DFT results

formula  case  method  remark  result
amorphous oxide of In and Ga in the atomic ratio 1:1  O atom (neighbours Ga at 1.81 Å (which has 4 O), Ga at 1.83 Å (4 O), In at 2.19 Å (6 O); 1.63 Å from the defect) at an O vacancy (charge +2; the missing O was bonded to 1 In and 3 Ga; nearest metals In at 2.0 Å, Ga at 2.3 Å, Ga at 2.5 Å, Ga at 2.6 Å and Ga at 2.9 Å), 1 eV broadening applied, energy calibrant: measured ZnO peak  LAK with a full core hole on r2SCAN geometries  such values missed their lab check; a learned potential made the glass  peak energy of the O K-edge absorption (5th of 6 peaks) 544.0 eV; peak energy of the O K-edge absorption (6th of 6 peaks) 547.4 eV
amorphous In-Ga-Zn-O (In:Ga:Zn = 1:2:1)  O atom (neighbours In at 2.06 Å (which has 5 O), In at 2.06 Å (5 O), In at 2.11 Å (5 O)), quenched structure 1, no defects, broadening of 1 eV, energy axis shifted so the ZnO peak matches experiment  LAK with a full core hole on r2SCAN geometries  such values missed their lab check; a learned potential made the glass  peak energy of the O K-edge absorption (5th of 5 peaks) 541.2 eV
amorphous In-Ga-Zn oxide (In:Ga:Zn = 4:2:3)  O atom (neighbours Zn at 2.02 Å (which has 4 O), In at 2.04 Å (5 O), Zn at 2.11 Å (5 O), In at 2.12 Å (6 O)), defect-free, quenched sample 1, 1 eV broadening, energy scale calibrated to ZnO's measured peak  LAK with a full core hole on r2SCAN geometries  such values missed their lab check; a learned potential made the glass  peak energy of the O K-edge absorption (5th of 5 peaks) 546.4 eV
amorphous In-Ga-Zn oxide (In:Ga:Zn = 2:1:2)  O atom (neighbours Zn at 2.01 Å (which has 4 O), Zn at 2.03 Å (4 O), In at 2.14 Å (5 O), In at 2.31 Å (4 O); 2.43 Å from the defect) at an O vacancy (charge 0; the missing O was bonded to 3 In and 1 Ga; nearest metals Ga at 1.6 Å, In at 1.9 Å, In at 2.4 Å, In at 2.4 Å and Ga at 3.5 Å), 1 eV broadening, energy scale calibrated to ZnO's measured peak  r2SCAN with a full core hole  such values missed their lab check; a learned potential made the glass  peak energy of the O K-edge absorption (5th of 5 peaks) 547.1 eV
amorphous InGaZnO4  O atom (neighbours Zn at 1.97 Å (which has 4 O), Ga at 2.01 Å (6 O), In at 2.11 Å (5 O), In at 2.54 Å (5 O)), defect-free, quenched sample 5, 1 eV broadening, energy scale calibrated to ZnO's measured peak  LAK with a full core hole on r2SCAN geometries  such values missed their lab check; a learned potential made the glass  peak energy of the O K-edge absorption (5th of 5 peaks) 546.0 eV
amorphous In-Ga-Zn-O (In:Ga:Zn = 3:1:1)  O atom (neighbours Ga at 2.01 Å (which has 5 O), In at 2.20 Å (5 O), In at 2.20 Å (5 O), In at 2.27 Å (5 O)), quenched structure 3, no defects, broadening of 1 eV, energy axis shifted so the ZnO peak matches experiment  r2SCAN with half a core hole  such values missed their lab check; a learned potential made the glass  peak energy of the O K-edge absorption (5th of 5 peaks) 544.3 eV
amorphous oxide of In and Zn in the atomic ratio 1:3  O atom (neighbours Zn at 1.85 Å (which has 4 O), Zn at 1.86 Å (4 O), In at 2.02 Å (6 O); 3.45 Å from the defect) at an O vacancy (charge +2; the missing O was bonded to 4 Zn; nearest metals Zn at 2.4 Å, Zn at 2.5 Å, Zn at 2.6 Å, Zn at 2.6 Å and Zn at 3.3 Å), 1 eV broadening applied, energy calibrant: measured ZnO peak  r2SCAN with a full core hole  such values missed their lab check; a learned potential made the glass; includes a lasting rearrangement of the glass  peak energy of the O K-edge absorption (5th of 5 peaks) 541.9 eV
amorphous In<sub>2</sub>O<sub>3</sub>  O atom (neighbours In at 2.08 Å (which has 5 O), In at 2.11 Å (5 O), In at 2.19 Å (6 O)), quenched structure 2, no defects, broadening of 1 eV, energy axis shifted so the ZnO peak matches experiment  r2SCAN with a full core hole  such values missed their lab check; a learned potential made the glass  peak energy of the O K-edge absorption (5th of 5 peaks) 547.0 eV
amorphous In-Ga-Zn oxide (In:Ga:Zn = 2:1:1)  O atom (neighbours Ga at 1.96 Å (which has 5 O), In at 2.03 Å (5 O), In at 2.18 Å (5 O), In at 2.35 Å (6 O)), defect-free, quenched sample 1, 1 eV broadening, energy scale calibrated to ZnO's measured peak  LAK with a full core hole on r2SCAN geometries  such values missed their lab check; a learned potential made the glass  peak energy of the O K-edge absorption (5th of 5 peaks) 543.1 eV
amorphous In-Ga-Zn-O (In:Ga:Zn = 5:1:6)  O atom (neighbours Zn at 1.97 Å (which has 4 O), Zn at 2.06 Å (5 O), In at 2.09 Å (6 O)), quenched structure 3, no defects, broadening of 1 eV, energy axis shifted so the ZnO peak matches experiment  r2SCAN with a full core hole  such values missed their lab check; a learned potential made the glass  peak energy of the O K-edge absorption (5th of 5 peaks) 546.2 eV
amorphous In-Ga oxide (In:Ga = 3:1)  O atom (neighbours Ga at 1.94 Å (which has 6 O), In at 2.06 Å (6 O), In at 2.12 Å (6 O)), defect-free, quenched sample 4, 1 eV broadening, energy scale calibrated to ZnO's measured peak  r2SCAN with half a core hole  such values missed their lab check; a learned potential made the glass  peak energy of the O K-edge absorption (5th of 5 peaks) 543.3 eV
amorphous In-Ga-Zn-O (In:Ga:Zn = 1:1:2)  O atom (neighbours Ga at 1.86 Å (which has 4 O), Zn at 1.91 Å (4 O), In at 2.13 Å (3 O); 3.41 Å from the defect) at an O vacancy (charge 0; the missing O was bonded to 1 In, 1 Ga and 2 Zn; nearest metals In at 1.5 Å, Zn at 2.2 Å, Zn at 2.3 Å, Ga at 2.7 Å and Zn at 3.5 Å), 1 eV broadening applied, energy calibrant: measured ZnO peak  LAK with a full core hole on r2SCAN geometries  such values missed their lab check; a learned potential made the glass  peak energy of the O K-edge absorption (5th of 5 peaks) 545.9 eV
amorphous In-Ga-Zn-O (In:Ga:Zn = 2:2:1)  O atom (neighbours Zn at 1.95 Å (which has 4 O), In at 2.11 Å (5 O), In at 2.16 Å (6 O), In at 2.24 Å (6 O)), quenched structure 3, no defects, broadening of 1 eV, energy axis shifted so the ZnO peak matches experiment  LAK with a full core hole on r2SCAN geometries  such values missed their lab check; a learned potential made the glass  peak energy of the O K-edge absorption (5th of 5 peaks) 547.0 eV
amorphous In-Ga-Zn oxide (In:Ga:Zn = 1:3:2)  O atom (neighbours Ga at 1.84 Å (which has 4 O), In at 2.09 Å (5 O), In at 2.16 Å (6 O)), defect-free, quenched sample 3, 1 eV broadening, energy scale calibrated to ZnO's measured peak  LAK with a full core hole on r2SCAN geometries  such values missed their lab check; a learned potential made the glass  peak energy of the O K-edge absorption (5th of 6 peaks) 541.9 eV; peak energy of the O K-edge absorption (6th of 6 peaks) 544.4 eV
amorphous In-Ga-Zn-O (In:Ga:Zn = 3:1:2)  O atom (neighbours Zn at 1.83 Å (which has 3 O), In at 2.09 Å (5 O), In at 2.11 Å (6 O); 2.98 Å from the defect) at an O vacancy (charge +2; the missing O was bonded to 2 In and 2 Zn; nearest metals Zn at 1.9 Å, In at 2.2 Å, In at 2.3 Å, Zn at 2.5 Å and In at 3.6 Å), 1 eV broadening applied, energy calibrant: measured ZnO peak  LAK with a full core hole on r2SCAN geometries  such values missed their lab check; a learned potential made the glass  peak energy of the O K-edge absorption (5th of 5 peaks) 546.2 eV
amorphous Ga2O3  O atom (neighbours Ga at 1.92 Å (which has 5 O), Ga at 1.96 Å (3 O), Ga at 2.03 Å (5 O), Ga at 2.10 Å (5 O); 3.53 Å from the defect) at an O vacancy (charge 0; the missing O was bonded to 3 Ga; nearest metals Ga at 1.2 Å, Ga at 1.9 Å, Ga at 2.5 Å, Ga at 3.3 Å and Ga at 3.4 Å), 1 eV broadening, energy scale calibrated to ZnO's measured peak  LAK with a full core hole on r2SCAN geometries  such values missed their lab check; a learned potential made the glass; includes a lasting rearrangement of the glass  peak energy of the O K-edge absorption (5th of 6 peaks) 545.3 eV; peak energy of the O K-edge absorption (6th of 6 peaks) 547.1 eV